DFT results

## Sn-substituted GaSb (F-43m, 1.56% Sn occupancy on the Ga site, 2.7×10²⁰ cm⁻³), periodically repeated neutral impurity, at the pure host's r2SCAN+rVV10 lattice constants, SOC not included
r²SCAN results
remark: not checked against measurements
doped-to-undoped band velocity ratio at the Fermi surface, corrected for supercell band folding: 0.98
Bloch spectral weight of the unfolded band at the Fermi level E_F: 97 %
fraction of the band's weight on tin at the Fermi surface: 4.6 %
projection of the pristine host band onto the atom the dopant replaces, at the Fermi surface: 0.8 %

## substitutionally Ga-doped Zn₂SnO₄ (P₄₁₂₂) (12.5% of Zn sites, 3.1×10²¹ cm⁻³), r2SCAN cell dimensions of the dopant-free crystal, periodic neutral dopants on 6-coordinate sites with O ligands, local point group 2, spin-orbit effects excluded
TASK on r2SCAN geometries results
remark: not checked against measurements; another form is close in energy, and other methods may prefer it
doped-to-undoped band velocity ratio at the Fermi surface, corrected for supercell band folding: 1
Bloch spectral weight of the unfolded band at the Fermi level E_F: 98 %
fraction of the band's weight on gallium at the Fermi surface: 2.9 %
projection of the pristine host band onto the atom the dopant replaces, at the Fermi surface: 1.6 %

## rutile GeO2 (P42/mnm) with Hf on 4.17% of the Ge sites (1.5×10²¹ cm⁻³), periodic array of neutral dopants, at the undoped r2SCAN lattice, no spin-orbit coupling
HSE06 on r2SCAN geometries results
remark: not checked against measurements
CB group velocity divided by that of the pristine host, corrected for supercell folding and taken at the level one electron per impurity atom would reach: 0.94
Bloch spectral weight of the unfolded CB where E_F would lie if each dopant donated one electron: 95 %
projection of the conduction band onto Hf atoms at the Fermi energy for one electron per dopant atom: 0.7 %
pre-doping CB weight on the replaced atom at E_F for 1 e⁻ per dopant: 2.4 %

## 2H-WSe₂ (P63/mmc) with a substitutional O_Se density of 3.2×10²⁰ cm⁻³ (1% of the Se sublattice), periodically doped bulk layered solid, neutral dopants, cell held at the pristine r2SCAN+rVV10 size and shape, no spin-orbit interaction
LAK on r2SCAN+rVV10 geometries results
remark: not checked against measurements
CB group velocity divided by that of the pristine host, corrected for supercell folding and taken at the level one electron per impurity atom would reach: 0.97
Bloch spectral weight of the unfolded CB where E_F would lie if each dopant donated one electron: 98 %
projection of the conduction band onto O atoms at the Fermi energy for one electron per dopant atom: 0.2 %
pre-doping CB weight on the replaced atom at E_F for 1 e⁻ per dopant: 0.4 %

## Sb-substituted GaAs (F-43m, 1.56% Sb occupancy on the As site, 3.4×10²⁰ cm⁻³), neutral dopants arranged periodically, fixed undoped r2SCAN cell, without spin-orbit interaction
TASK on r2SCAN geometries results
remark: not checked against measurements
CB group velocity divided by that of the pristine host, corrected for supercell folding and taken at the level one electron per impurity atom would reach: 1
Bloch spectral weight of the unfolded CB where E_F would lie if each dopant donated one electron: 99 %
projection of the conduction band onto Sb atoms at the Fermi energy for one electron per dopant atom: 0.4 %
pre-doping CB weight on the replaced atom at E_F for 1 e⁻ per dopant: 0.6 %

## SrTiO₃ in the cubic Pm-3m structure with 2.08% of the O atoms replaced by H (1.0×10²¹ cm⁻³), neutral dopants arranged periodically, fixed undoped r2SCAN cell, without spin-orbit interaction
TASK on r2SCAN geometries results
remark: not checked against measurements
doped-to-undoped band velocity ratio at the Fermi surface, corrected for supercell band folding: 0.95
Bloch spectral weight of the unfolded band at the Fermi level E_F: 98 %
fraction of the band's weight on hydrogen at the Fermi surface: 0.0 %
projection of the pristine host band onto the atom the dopant replaces, at the Fermi surface: 0.0 %

## substitutionally Ti-doped Zn₂SnO₄ (P₄₁₂₂) (25% of Sn sites, 3.1×10²¹ cm⁻³), neutral dopants arranged periodically, fixed undoped r2SCAN cell, without spin-orbit interaction
r²SCAN results
remark: not checked against measurements
CB group velocity divided by that of the pristine host, corrected for supercell folding and taken at the level one electron per impurity atom would reach: 0.91
Bloch spectral weight of the unfolded CB where E_F would lie if each dopant donated one electron: 80 %
projection of the conduction band onto Ti atoms at the Fermi energy for one electron per dopant atom: 9.2 %
pre-doping CB weight on the replaced atom at E_F for 1 e⁻ per dopant: 5.5 %

## As-substituted InP (F-43m, 3.12% As occupancy on the P site, 6.1×10²⁰ cm⁻³), periodically repeated neutral impurity, at the pure host's r2SCAN+rVV10 lattice constants, SOC not included
TASK on r2SCAN geometries results
remark: not checked against measurements
CB group velocity divided by that of the pristine host, corrected for supercell folding and taken at the level one electron per impurity atom would reach: 1.01
Bloch spectral weight of the unfolded CB where E_F would lie if each dopant donated one electron: 100 %
projection of the conduction band onto As atoms at the Fermi energy for one electron per dopant atom: 1.3 %
pre-doping CB weight on the replaced atom at E_F for 1 e⁻ per dopant: 1.4 %

## 2H-MoSe2 (P63/mmc) with O on 2.08% of the Se sites (6.7×10²⁰ cm⁻³), bulk layered crystal, periodic array of neutral dopants, at the undoped r2SCAN+rVV10 lattice, no spin-orbit coupling
TASK on r2SCAN+rVV10 geometries results
remark: not checked against measurements
CB group velocity divided by that of the pristine host, corrected for supercell folding and taken at the level one electron per impurity atom would reach: 1
Bloch spectral weight of the unfolded CB where E_F would lie if each dopant donated one electron: 78 %
projection of the conduction band onto O atoms at the Fermi energy for one electron per dopant atom: 0.7 %
pre-doping CB weight on the replaced atom at E_F for 1 e⁻ per dopant: 0.5 %

## 2H-CdS (P6₃mc) doped with I at 6.25% of the S sites (1.2×10²¹ I per cm³), periodically repeated neutral impurity, at the pure host's r2SCAN+rVV10 lattice constants, SOC not included
TASK on r2SCAN geometries results
remark: not checked against measurements
doped-to-undoped band velocity ratio at the Fermi surface, corrected for supercell band folding: 1
Bloch spectral weight of the unfolded band at the Fermi level E_F: 83 %
fraction of the band's weight on iodine at the Fermi surface: 1.4 %
projection of the pristine host band onto the atom the dopant replaces, at the Fermi surface: 3.0 %

## Pb-substituted 4H-SiC (P63mc, 2.78% of Si atoms replaced, dopant density 1.3×10²¹ cm⁻³), periodically repeated neutral dopants, h site coordinated by 4 C, r2SCAN lattice constants of the pristine host, site symmetry 3m, no SOC
HSE06 on r2SCAN geometries results
remark: not checked against measurements; another form is close in energy, and other methods may prefer it
CB group velocity divided by that of the pristine host, corrected for supercell folding and taken at the level one electron per impurity atom would reach: 0.99
Bloch spectral weight of the unfolded CB where E_F would lie if each dopant donated one electron: 91 %
projection of the conduction band onto Pb atoms at the Fermi energy for one electron per dopant atom: 1.9 %
pre-doping CB weight on the replaced atom at E_F for 1 e⁻ per dopant: 1.9 %

## 2H-MoTe₂ (P63/mmc) with a substitutional Sb_Te density of 5.4×10²⁰ cm⁻³ (2.08% of the Te sublattice), periodically doped bulk layered solid, neutral dopants, cell held at the pristine r2SCAN+rVV10 size and shape, no spin-orbit interaction
TASK on r2SCAN+rVV10 geometries results
remark: not checked against measurements; the mass is rough, as the band is strongly mixed
doped-to-undoped band velocity ratio at the Fermi surface, corrected for supercell band folding: 1.03